- a single Nb adatom on bare Ge(100), with buckled dimers (p(2×2)), unreacted with the surface: PBEsol (remark: the same calculation in r2SCAN+rVV10 missed its lab check; may include a change of the surface itself; the program warned about an electronic state) E_b = E_slab + E_atom − E_slab+atom 6.51 eV
- hydroxylated α-Al2O3(0001) surface with 15.3 bridging OH groups per nm², Si atom (in a molecule with no bond to the surface; bonded to 2 H and 2 N) of intact adsorbed SiH2(NEt2)2, adsorption density 0.73 nm⁻²: HSE06 ΔSCF on r²SCAN+rVV10 geometries (remark: not checked against measurements) shift in Si 2p3/2 binding energy from Si bonded to 2 H and 2 N in gas-phase SiH2(NEt2)2 -0.77 eV